Calculated properties

1. bare (110) face of tungsten, reaction Hf(NMe2)4 → Hf(NMe2)3* + NMe2* (Hf(NMe2)4 = tetrakis(dimethylamido)hafnium) at a full inhibitor layer of hexanethiol (bound by HexSH → C6H13S* + ½ H2; 6.1 per nm²), in-plane cell area 1.48 nm², pressure of the gas 10 Pa: transition-state theory on rev-vdW-DF2//r2SCAN+rVV10 (remark: not checked against measurements; from a constrained structure, not a true saddle; the inhibitors move aside, over an unknown barrier; with estimated vibrations) log10 of the rate constant of the reaction from the adsorbed state in s⁻¹ (250 °C) -119.8
2. a-SiO2 with an OH site density of 4.1 sites/nm², reaction O-[C3H9Si]* + Ir(MeCp)(chd) → O-Ir(chd)* + [C3H9Si]MeCp (Ir(MeCp)(chd) = (1,3-cyclohexadiene)(methylcyclopentadienyl)iridium) at a full inhibitor layer of (dimethylamino)trimethylsilane (bound by SiMe3(NMe2) + H* → SiC3H9* + C2H7N; 2.8 per nm²), less one molecule per cell,, in-plane cell area 1.45 nm², pressure of the gas 10 Pa: transition-state theory on rev-vdW-DF2//r2SCAN+rVV10 (remark: not checked against measurements; from a constrained structure, not a true saddle; one patch of a glass that a learned potential made; the slab has a lower form; with estimated vibrations) log10 of the rate constant of the reaction from the adsorbed state in s⁻¹ (250 °C) -19.8